When a C atom (bonded to 2 O and C) of intact adsorbed acetic acid on pristine NiAl(110) (areal coverage of 1.08 per square nanometer) is calculated with r²SCAN ΔSCF on r²SCAN+rVV10 geometries (remark: its lab check passed, but had no case like this; at best metastable, as a reacted form is lower), the binding energy of the C 1s photoemission line (zero at the Fermi level, calibrated using one measured line) is 287.86 eV. When a C atom (in C5H13O2Si; bonded to 2 H, C and Si) of the adsorbed product of the step O-H* + Si(nPr)(OMe)3 → O-Si(nPr)(OMe)2* + MeOH on α-cristobalite SiO2(101) with 4.9 Q³ silanols/nm² (areal coverage of 0.61 per square nanometer) is calculated with PBEsol ΔSCF on r²SCAN+rVV10 geometries (remark: its lab check passed, but had no case like this; the product may have lower forms), the C 1s XPS binding energy referred to the vacuum level of the surface before adsorption and calibrated to a single measured peak is 290.28 eV. When a C atom (bonded to 2 O, and to 2 Mo of the surface) of intact adsorbed CO2 on Mo(110), with half a layer of O in threefold hollows (2×1) (coverage 0.89 per nm²) is calculated with r²SCAN ΔSCF on r²SCAN+rVV10 geometries, the binding energy of the C 1s photoemission line (zero at the Fermi level, calibrated using one measured line) is 286.06 eV. We ran r²SCAN ΔSCF on r²SCAN+rVV10 geometries on a C atom (bonded to 3 C and Ru) of intact adsorbed Ru(EtCp)2 on bare (110)-oriented tungsten surface (areal coverage of 0.88 per square nanometer) (remark: its lab check passed, but had no case like this; partly dissociated, with a bond stretched by over 18%) and found that its binding energy of the C 1s photoemission line (zero at the Fermi level, calibrated using one measured line) is 284.66 eV. When a C atom (in C4H4S; bonded to H, C and S, and to Co of the surface) of reacted thiophene (rearranged) on bare (0001)-oriented cobalt surface (areal coverage of 1.19 per square nanometer) is calculated with r²SCAN ΔSCF on r²SCAN+rVV10 geometries (remark: its lab check passed, but had no case like this; other products may be lower), the binding energy of the C 1s photoemission line (zero at the Fermi level, calibrated using one measured line) is 284.13 eV. When a C atom (bonded to 3 H and N; C-N 1.35 Å; one of 2 alike) of intact adsorbed ZrCp(NMe2)3 on Ir(111)-(2×2) with 0.25 ML of O in fcc sites (areal coverage of 0.98 per square nanometer) is calculated with PBEsol ΔSCF on r²SCAN+rVV10 geometries (remark: its lab check passed, but had no case like this), the binding energy of the C 1s photoemission line (zero at the Fermi level, calibrated using one measured line) is 284.72 eV. We ran HSE06 ΔSCF on r²SCAN+rVV10 geometries on a C atom (in CH3; bonded to 3 H, and to O of the surface) of reacted CH2 (turned into CH3 (with H from the slab, on O)) on amorphous HfO2 with 6.7 OH per nm² (coverage 0.84 per nm²) (remark: its lab check passed, but had no case like this; one small patch, and a learned potential made the glass; other products may be lower) and found that its C 1s XPS binding energy referred to the vacuum level of the surface before adsorption and calibrated to a single measured peak is 290.59 eV. We ran PBEsol ΔSCF on r²SCAN+rVV10 geometries on a C atom (bonded to 3 H and C; 0.6 Å above the adsorbate-free surface's top heavy atom; one of 2 alike) of intact adsorbed AlEt3 on bare a-InGaZnO4 surface (areal coverage of 0.86 per square nanometer) (remark: its lab check passed, but had no case like this; one small patch, and a learned potential made the glass; at best metastable, as a reacted form is lower) and found that its C 1s XPS binding energy referred to the vacuum level of the surface before adsorption and calibrated to a single measured peak is 289.66 eV.